[r2SCAN+rVV10] K3Sm2ErTe6 (C2/m, No. 12): mean electron effective mass = 0.48 electron masses
[r²SCAN] titanium(III) sulfide (Ti2S3) (Cc, No. 9): mean Bader charge (Ti) = 1.71 e, mean Bader charge (S) = -1.14 e
[r2SCAN+rVV10] C10H9N3O2 (P21, No. 4): electrons per atom (filled shells, N 2p) = 3.4, band centre from the valence band top (filled shells, N 2p) = -4.08 eV
[r2SCAN+rVV10] Sb3Te (Cmcm, No. 63): density = 6.68 g/cm³